Computed values

According to transition-state theory on HSE06-D3(BJ)//r2SCAN+rVV10 with a ωB97M-V cluster correction, the reaction O-GeF3* + H2O → O-GeF2(OH)* + HF (co-reactant's ligand exchange; following O-H* + GeF4 → O-GeF3* + HF; the grafted Ge is bonded to one O of the surface) on OH-terminated α-cristobalite SiO₂(101) with 4.9 OH nm⁻² as single silanols (1.63 nm² surface cell) (remark: r2SCAN+rVV10 missed its lab check on barriers; a higher saddle may lie on the way; the products lie above the transition state) has a common logarithm of the reaction rate in s⁻¹ per open site under 1 Torr of reactant gas at 100 °C of 3.9, a common logarithm of the reaction rate in s⁻¹ per open site under 1 Torr of reactant gas at 200 °C of 3.1, a common logarithm of the reaction rate in s⁻¹ per open site under 1 Torr of reactant gas at 300 °C of 2.6, a common logarithm of the reaction rate in s⁻¹ per open site under 1 Torr of reactant gas at 400 °C of 2.2, a log10(kf/s⁻¹) at 100 °C starting from the adsorbed pre-reaction complex of 7.1 and a log10(kf/s⁻¹) at 200 °C starting from the adsorbed pre-reaction complex of 8.1.
At the r2SCAN ΔSCF level, Be on In's site next to Sn on In's site in zinc-blende InP (F-43m) (charge 0, atom: Sn with 4 P at 2.53 to 2.55 Å, part of the defect) (remark: such values missed their lab check, which had only other elements; one k-point can split like atoms by about 0.3 eV) shows a Sn 3d binding energy minus that of tin substituting for indium in charge state +1 of -0.28 eV, a Sn 3d initial-state CLS vs. Sn_In (q = +1) of -0.28 eV and a final-state contribution to the Sn 3d core-level shift relative to Sn on the In site in charge state +1 of 0.00 eV.
According to harmonic transition-state theory on optB88-vdW//rev-vdW-DF2, the loss of one H atom from adsorbed BH₃ to the Rh(211) surface, leaving BH₂* and H*, at a boron precoverage of 10.3 atoms per nm² (1.07 nm² surface supercell) (remark: the same calculation in rev-vdW-DF2 missed its lab check on clean surfaces' barriers) has a log₁₀ of the forward rate constant kf (s⁻¹) at 200 °C of 10.3, a log₁₀ of the forward rate constant kf (s⁻¹) at 300 °C of 10.9, a log₁₀ of the forward rate constant kf (s⁻¹) at 400 °C of 11.3, a log10 kb (s⁻¹ per site, unit coverages) at 300 °C of 6.8 and a log10 of the reactive sticking probability at 300 °C of 0.0.
At the PBEsol + Kubo-Greenwood level, palladium atoms randomly occupying iridium lattice sites in Ir (Fm3̄m) (N_defects/N_sites = 12.0/100, static ions, directional average) (remark: spin-orbit coupling, which is left out, would probably raise it) shows a ρ_res of 15.1 μΩ cm and a specific residual resistivity of the defects ρ0/c of 1.3 μΩ cm per % of sites.
According to HSE06 on r2SCAN geometries, an O atom (bonded to 1 In, 1 Ga and 1 Zn; 2.53 Å from the defect) at an O vacancy (charge +2; the missing O was bonded to 2 In and 1 Ga; nearest metals Ga at 1.7 Å, In at 2.1 Å, In at 2.3 Å, In at 3.2 Å and Ga at 3.3 Å) in In-Ga-Zn oxide (amorphous, 3:1:1 metal atomic ratio) (remark: such values missed their lab check; a learned potential made the glass) has a ¹⁷O C_Q of 5.23 MHz.
According to PBEsol ΔSCF on r2SCAN+rVV10 geometries, a surface S atom (bonded to 3 Zn; accepting an H bond from O; 2.0 Å below the adsorbate-free surface's top heavy atom) beside reacted atomic O (turned into OH (with H from the slab, on S)) on zinc-blende ZnS(110), with one H2S for each top Zn, a third of them split into SH and H (coverage 0.82 per nm²) (remark: its lab check passed, but had no case like this; the surface is metastable, as it has a lower form; other products may be lower) has an EB(S 2p3/2) (adsorbate-free surface E_vac = 0, calibrated to one experimental line) of 166.22 eV and a binding energy offset of the sulfur 2p3/2 photoemission peak from the substrate's own peak of -0.26 eV.
At the r2SCAN level, an O atom (bonded to 3 Ga; 3.56 Å from the defect) at an O vacancy with one H 2.9 Å away (charge -1; as H on metal; the missing O was bonded to 4 Ga; the metals nearest to the vacant site are Ga at 1.4 Å, Ga at 1.5 Å, Ga at 2.4 Å, Ga at 3.5 Å and Ga at 3.8 Å) in amorphous oxide of In and Ga in the atomic ratio 1:5 (remark: such values missed their lab check; a learned potential made the glass; metals trap two of the electrons, and in HSE06 such forms are almost never as stable as charge +1) shows a ¹⁷O C_Q of 3.23 MHz and an asymmetry parameter η of the electric field gradient tensor of 0.88.
At the rev-vdW-DF2//r2SCAN+rVV10 level, the ligand transfer F* + SiCl(CH3)3 → Cl* + SiF(CH3)3, which hands Cl to a top Al atom (originally bonded to 2 O and 2 F) on α-Al₂O₃(0001) slab with a fluorinated surface holding 10.2 F per nm² (surface unit cell of 1.37 nm²) (remark: not checked against measurements; the starting site has a lower form) shows an energy of the deepest minimum found relative to the separated reactants of -1.16 eV and a ΔE_rxn from the most strongly bound state found to the separated products of 1.00 eV.
At the r2SCAN level, an O atom (bonded to 1 In and 3 Zn; 2.98 Å from the defect) at an O vacancy holding one H (charge -1; as H on metal; the missing O was bonded to 2 In and 2 Zn; nearest metals In at 1.9 Å, Zn at 2.1 Å, Zn at 2.1 Å, In at 2.2 Å and Zn at 3.5 Å) in amorphous oxide of In and Zn in the atomic ratio 1:2 (remark: such values missed their lab check; a learned potential made the glass; it may ionize in a larger cell; metals trap two of the electrons, and in HSE06 such forms are almost never as stable as charge +1; the sign means little, as η is near 1) shows a ¹⁷O C_Q of -1.69 MHz and an asymmetry parameter η of the electric field gradient tensor of 0.91.
According to r2SCAN, a Ga atom (bonded to 5 O; 3.65 Å from the defect) at an O vacancy holding one H (charge +1; as H on metal; the missing O was bonded to 3 Ga; nearest metals Ga at 1.9 Å, Ga at 2.0 Å, Ga at 2.1 Å, Ga at 3.0 Å and Ga at 3.5 Å) in amorphous oxide of Ga and Zn in the atomic ratio 5:1 (remark: such values missed their lab check; a learned potential made the glass) has a ⁷¹Ga NMR quadrupolar coupling parameter C_Q of 9.8 MHz and an asymmetry parameter η of the electric field gradient tensor of 0.60.
At the rev-vdW-DF2 level, the reaction SiH2Cl2* → SiH2Cl* + Cl* on Ni/Si-terminated NiSi(111) precovered with 1.9 (Cp) per nm² (1.54 nm² cell) (remark: not checked against measurements; an adsorbed state may be short-lived) shows a reaction energy at infinite separation of the adsorbed species of -1.48 eV.
At the HSE06 level, a Mg–H defect pair (Mg_Ga–Hᵢ) in GaAs (ground-state structure at each charge state q) (remark: the pair may not be bound; a charge isn't stable at this strain) shows a ΔEf (q = -2, EF = E_VBM) at a hydrostatic volume change ΔV/V0 = +1.5% of -73 meV, a formation energy shift for q = -2 at EF = EV under +2% in-plane biaxial strain on (001), energetically preferred orientation of -405 meV and an E_form(ε = +1%) − E_form(ε = 0), uniaxial σ ∥ [110], q = -2, EF = EV, lowest-energy orientation of -110 meV.